Simulation summary

LDA on r2SCAN+rVV10 geometries predicts that a shorted thin-film capacitor of wurtzite-structured Al0.67Sc0.33N(0001) with Ti-terminated TiN(111) as top and bottom electrodes (8 cation planes thick, ordered alloy with zigzag chains of the rarer cation, rock-salt TiN strained to fit the film, abrupt single-domain model, with 1/3 H added for each outermost cation at its top interface, polarized toward the top interface) (remark: the same calculation in HSE06 missed its lab check; the electrode is strained by up to 5.6%) has an electron Schottky barrier height with polarization pointing away from the interface of 0.51 eV, an electron SBH at the interface on the head side of the polarization vector of 1.20 eV, an EF − EV at the interface that the polarisation points away from of 2.32 eV and a hole injection barrier at the electrode to which the polarization points of 1.64 eV. PBEsol (partly with r2SCAN force constants) + T-matrix and Boltzmann transport gives Ta on Al's site in zinc-blende AlP [F-43m] (charge +2, no free-carrier scattering) (remark: the same calculation in r2SCAN missed its lab check on dopants that give free carriers; the defect's scattering is probably a little low; from a small supercell, whose images affect the defect strongly) a lattice thermal conductivity at 300 K for a defect concentration of 1 × 10¹⁷ cm⁻³ of 81.6 W/m·K, a phonon thermal conductivity at 300 K and a defect density of 1 × 10¹⁸ cm⁻³ of 75.4 W/m·K, a phonon thermal conductivity at 300 K and a defect density of 1 × 10¹⁹ cm⁻³ of 56.6 W/m·K, a κ_latt(300 K) at a defect concentration of 1×10²⁰ cm⁻³ of 27.3 W/m·K and a κL at 300 K with 1 × 10²¹ defects/cm³ of 8.17 W/m·K. r2SCAN on HSE06 geometries predicts that a Cd-for-Mg substitution in magnesium oxide (MgO) (charge +1, spin 1/2, about D2h symmetry, nucleus: O with 6 Mg at 2.09 to 2.12 Å, 2.94 Å from the atom with the most spin, mean of 4 alike) (remark: in a test radical the isotropic part was over 25% off the all-electron value) has a ¹⁷O isotropic hyperfine coupling constant of -1.52 MHz and a ¹⁷O dipolar hyperfine coupling T (A∥ = a_iso + 2T) of -2.28 MHz. PBEsol on HSE06 geometries gives a N-for-O substitution neighboring a vacant O site in zircon (ZrSiO4) (charge 0, spin 1/2, about Cs symmetry, nucleus: Si with 2 O at 1.63 Å and 1 N at 1.64 Å, with the most spin) (remark: this charge is never the stable one) a Voronoi spin population of the atom of 0.410 electrons. HSE06 predicts that O on N's site next to a vacancy of N in β-Si3N4 [P63/m] (on the N site with 3 Si neighbours at a mean 1.73 Å and the N site with 3 Si neighbours at a mean 1.74 Å, net spin 1 μB at charge -1 and 0 μB at charge -2) (remark: from an extrapolated curve; such barriers missed their lab check, and real ones can be far lower) has a classical e⁻ capture barrier (CCD curve crossing, q_initial = -1) of 0.22 eV and a classical barrier for hole capture at charge state -2 (configuration-coordinate diagram) of 2.39 eV. DD-PBE0 on HSE06 geometries predicts that Ca on Al's site next to interstitial H in α-Al2O3 [R-3c] (charge +1, spin 1/2, about C1 symmetry, nucleus: Ca with 7 O at 2.08 to 2.89 Å and 1 H at 2.15 Å, part of the defect, 3.99 Å from the atom with the most spin) (remark: the isotropic part lacks core polarization) has an a_iso for calcium-43 of -13.8 MHz and an anisotropic ⁴³Ca hyperfine constant b (A∥ = a + 2b) of -3.17 MHz. PBEsol at r2SCAN's lattice predicts that an Al-for-Y substitution neighboring a Zr-for-Y substitution in cubic yttrium oxide (charge +2, C1 symmetry, local vibrational mode: the only one found about its light atoms, mainly a stretch of O-Al) (remark: its lab check passed, but had no case like this; may lie within the host's longitudinal optical band) has a harmonic vibrational wavenumber of 592 cm-1. r2SCAN gives an In atom (bonded to 4 O; to 5 O without the defect; 2.23 Å from the defect) at an O vacancy (charge 0; the missing O was bonded to 1 In, 1 Ga and 1 Zn; nearest metals Zn at 1.6 Å, Ga at 1.6 Å, In at 2.2 Å, Ga at 3.2 Å and Ga at 3.7 Å) in amorphous phase of In-Ga-Zn-O with 3:2:1 cation stoichiometry (remark: not checked against measurements; a learned potential made the glass; with the core hole its sign may differ) an initial-state In 1s core-level shift (CLS) from the mean In binding energy in the defect-free film of 0.33 eV and an In 1s binding energy shift in the initial-state approximation, relative to the same atom without the defect of 0.49 eV. PBEsol + Landauer transport gives the bcc Mo Σ13(510)[001] symmetric tilt GB with Ag solute (substitutional (Mo replaced), solute loading 1.32 atoms per nm²) (remark: the same calculation in r2SCAN missed its lab check on pure metals' clean boundaries; may not be converged) an additional specific resistance due to the solute of 0.208 fΩ m², a specific resistance (resistance × area) of 0.768 fΩ m², an average reflection probability R of 49.4 % and a specific Landauer conductance (per unit area) of 0.6431 ×10¹⁵ S/m². RPBE predicts that the Ni vacancy on Ni/Si-terminated δ-Ni2Si(011) (bulk-truncated surface, most stable termination) (remark: the same calculation in r2SCAN missed its lab check on pure metals' adatoms; a lower path may exist; may depend on the cell's size; may not be converged with the cell's size; this ideal face wouldn't be stable in equilibrium) has a migration barrier along [100] of 1.39 eV and an energy barrier to migration at right angles to [100] of 1.23 eV. r2SCAN on r2SCAN+rVV10 geometries gives 2H-stacked WSe2 (P63/mmc) in which iron substitutes for 4.17% of the tungsten atoms (impurity density 6.7×10²⁰ cm⁻³) (bulk layered crystal, neutral dopants (q = 0) in a periodic array, cell vectors fixed at the undoped r2SCAN+rVV10 lattice, site symmetry -6m2, no spin-orbit interaction) (remark: not checked against measurements; another form is close in energy, and other methods may prefer it; one dopant per cell can't show mixed charge states) a host-band free-carrier density normalised to the dopant density of 0.00. harmonic transition-state theory on optB88-vdW//rev-vdW-DF2 gives HI* → H* + I* on CH2CHCH2-precovered Ir(111) (2.9 CH2CHCH2/nm²) (supercell area of 1.03 nm²) (remark: the same calculation in rev-vdW-DF2 missed its lab check on clean surfaces' barriers; no saddle, as the path falls straight to the products) a base-10 logarithm of the per-site reverse rate constant in s⁻¹ at 300 °C and unit coverages of 0.5. HSE06 on r2SCAN geometries predicts that an O atom (bonded to 1 In and 3 Zn; 3.29 Å from the defect) at an O vacancy with one H 2.9 Å away (charge -1; as H on metal; the missing O was bonded to 4 Zn; the metals nearest to the vacant site are Zn at 1.5 Å, Zn at 1.6 Å, Zn at 1.8 Å, Zn at 2.3 Å and Zn at 3.2 Å) in amorphous In-Zn mixed oxide with a molar In-to-Zn ratio of 1:2 (remark: such values missed their lab check; a learned potential made the glass; it may ionize in a larger cell; metals trap two of the electrons, and in HSE06 such forms are almost never as stable as charge +1) has a ¹⁷O NMR quadrupolar coupling parameter C_Q of 3.35 MHz. r2SCAN+rVV10 predicts that Ru(EtCp)2 adsorbed on bare β-Mo2N(001) (adsorbed without dissociation, 0.69/nm²) (remark: this method missed its lab check; partly dissociated, with a bond stretched by over 18%; the surface is metastable, as it has a lower form) has a binding energy to the surface (negative if bound) of -2.91 eV. optB86b-vdW on r2SCAN geometries gives Ga diffusing by the vacancy mechanism in titanium carbide (TiC) [Fm-3m, no. 225] (C-site species + V_C pair, chemical-potential range cut off by elemental precipitation or spontaneous vacancies, stability against other compounds not imposed) (remark: the same calculation in r2SCAN missed its lab check; diffusion in real samples may be far faster) an activation energy of diffusion with equilibrium vacancies, Ti-rich of 2.64 eV and an activation energy of diffusion with equilibrium vacancies, C-rich of 3.50 eV. RPBE on r2SCAN geometries gives substitutional Pd in titanium (Ti) [P6_3/mmc, no. 194] (remark: not checked against measurements) a heat of solution of Pd from bulk palladium of -0.83 eV. r2SCAN predicts that an O atom (bonded to 2 In and 1 Zn at 2.01 to 2.10 Å) in amorphous In-Zn mixed oxide with a molar In-to-Zn ratio of 2:1 (defect-free, melt-quenched sample 4) (remark: such values missed their lab check; a learned potential made the glass) has a ¹⁷O NMR quadrupolar coupling parameter C_Q of 5.16 MHz and an electric field gradient asymmetry parameter of 0.20. HSE06 ΔSCF on r2SCAN geometries predicts that an In atom (neighbours O at 2.07, 2.08, 2.09, 2.11 and 2.20 Å; nearest metal In at 2.98 Å; 2.6 Å from the defect) at interstitial H (charge +1; as a hydroxyl; nearest metals In at 2.5 Å, In at 2.6 Å, Ga at 2.9 Å, In at 3.2 Å and In at 3.5 Å) in amorphous InGaZnO4 of low density (5.53 g/cm³) (remark: not checked against measurements; a learned potential made the glass; without the cell's charged background, about 0.2 eV higher per unit of positive charge) has an In 3d chemical shift in binding energy, referenced to the average of all In sites in the defect-free film of 0.52 eV. PBEsol on rescaled r2SCAN geometries predicts that a freestanding NW (wire axis ∥ [100], D = 1.34 nm) of Ru2Al3 [I4/mmm, no. 139] (wire stoichiometry Al19Ru13, 32 atoms in the 1D unit cell) (remark: this method missed its lab check on elements' work functions) has a WF of 4.34 eV. binary-encounter-Bethe (BEB) theory on G0W0 levels//ωB97X-D3(BJ) predicts that gaseous MgEt(OH) (name: ethyl(hydroxo)magnesium) (remark: not checked against measurements) has a position of the maximum in the electron ionisation cross-section of 70 eV. rev-vdW-DF2 gives CH3CO on Al-terminated NiAl(100) (remark: this method missed its lab check) a ΔEf (vs. CH4(g), H2O(g), H2(g)) of 0.31 eV. r2SCAN predicts that an Nb atom inserted into amorphous W50Si20N30 (seeded in the largest open-volume sites and relaxed, site-averaged) (remark: this method missed its lab check; a learned potential made the glass; an estimate, as the glass settled further at some sites; single hops understate the barrier to diffusion) has a solution energy at the transition state of the lowest-barrier hop (bulk Nb reference) of 1.48 eV. HSE06 ΔSCF gives an In atom (bonded to 5 O at 2.08 to 2.26 Å; 2.7 Å from the defect's centre; 0.8 Å into the bixbyite In2O3 from the interface) at an O vacancy with added F (charge +1; 1.4 Å into the amorphous Al2O3 from the interface) in a stack of amorphous Al2O3 on the (001) surface of bixbyite In2O3 (remark: atoms' shifts narrowly missed their lab check; one small model of the interface) an In 3d core-level shift relative to the same atom in the defect-free structure of 0.68 eV. r2SCAN predicts that an O vacancy with added NH near the interface of amorphous Al2O3 on ZnO(11-20) (0.5 Å into the amorphous Al2O3 from interface 1) (remark: one site in one model; a lower structure may be missing; not checked against measurements) has a passivation reaction energy (negative = exothermic) with N2 and H2 molecules as reservoirs, EF at mid-gap of ZnO of 1.06 eV and a passivation reaction energy (negative if exothermic) from NH3, releasing H2 (Fermi level at mid-gap of ZnO) of 2.05 eV.